According to HSE06, HfZrB<sub>4</sub> (Immm, #71) has a V/N of 10.0 Å³/atom.